Calculated properties

crystal	symmetry	method	remark	result
C4H5ON2I	#2	r²SCAN+rVV10	-	elastic constant (C45) -0.5 GPa; elastic constant (C46) 3.3 GPa; elastic constant (C56) -1.8 GPa
CuGdGe	#194	r2SCAN	-	elastic constant (C11) 204 GPa; elastic constant (C12) 58.4 GPa; elastic constant (C13) 60.5 GPa; elastic constant (C33) 111 GPa; elastic constant (C44) 58.7 GPa
Gd5Ge3O	#193	r2SCAN	-	elastic constant (C11) 172 GPa; elastic constant (C12) 48.1 GPa; elastic constant (C13) 49.1 GPa; elastic constant (C33) 133 GPa; elastic constant (C44) 50.1 GPa
InAu6Ag	#38	r2SCAN	-	elastic constant (C11) 149 GPa; elastic constant (C12) 129 GPa; elastic constant (C13) 124 GPa; elastic constant (C22) 146 GPa; elastic constant (C23) 126 GPa; elastic constant (C33) 148 GPa
RuCuF7	#74	r2SCAN	-	elastic constant (C11) 93.7 GPa; elastic constant (C12) 24.0 GPa; elastic constant (C13) 10.5 GPa; elastic constant (C22) 59.2 GPa; elastic constant (C23) 13.9 GPa; elastic constant (C33) 10.2 GPa
YCu3Rh4O12	Im-3	r2SCAN	-	elastic constant (C11) 400 GPa; elastic constant (C12) 158 GPa; elastic constant (C44) 65.4 GPa
Cu4O10Se3	#2	r2SCAN	-	elastic constant (C45) 5.6 GPa; elastic constant (C46) -2.2 GPa; elastic constant (C56) 0.9 GPa
AlZr4Sc3	#71	r2SCAN	-	elastic constant (C11) 131 GPa; elastic constant (C12) 56.7 GPa; elastic constant (C13) 56.0 GPa; elastic constant (C22) 142 GPa; elastic constant (C23) 29.6 GPa; elastic constant (C33) 154 GPa
orthorhombic YP5O14	-	r2SCAN	-	elastic constant (C11) 143 GPa; elastic constant (C12) 57.5 GPa; elastic constant (C13) 35.8 GPa; elastic constant (C22) 153 GPa; elastic constant (C23) 56.9 GPa; elastic constant (C33) 86.6 GPa
CuCdAlS3	Cm	r2SCAN	-	elastic constant (C44) 34.3 GPa; elastic constant (C55) 31.2 GPa; elastic constant (C66) 18.2 GPa; elastic constant (C15) -3.4 GPa; elastic constant (C25) -8.9 GPa; elastic constant (C35) 13.9 GPa
Ga2Ag2GeO6	#12	r2SCAN	-	elastic constant (C44) 6.1 GPa; elastic constant (C55) 5.8 GPa; elastic constant (C66) 85.0 GPa; elastic constant (C15) 0.9 GPa; elastic constant (C25) 4.7 GPa; elastic constant (C35) 13.1 GPa
Li3In(BO3)2	P21/c	r2SCAN	-	elastic constant (C11) 198 GPa; elastic constant (C12) 78.3 GPa; elastic constant (C13) 52.1 GPa; elastic constant (C22) 191 GPa; elastic constant (C23) 49.7 GPa; elastic constant (C33) 109 GPa
Eu2(CN2)Cl2	C2/m	r2SCAN	-	elastic constant (C11) 106 GPa; elastic constant (C12) 34.5 GPa; elastic constant (C13) 39.4 GPa; elastic constant (C22) 63.9 GPa; elastic constant (C23) 33.3 GPa; elastic constant (C33) 62.4 GPa
Au3AgSr4	#25	r2SCAN	-	elastic constant (C11) 54.9 GPa; elastic constant (C12) 32.3 GPa; elastic constant (C13) 25.8 GPa; elastic constant (C22) 62.3 GPa; elastic constant (C23) 30.0 GPa; elastic constant (C33) 60.9 GPa
VO3H2	#15	r²SCAN+U+rVV10	-	elastic constant (C46) 8.0 GPa
Au3NiY2	#25	r2SCAN	elastically unstable	elastic constant (C44) 18.0 GPa; elastic constant (C55) -38.3 GPa; elastic constant (C66) 38.3 GPa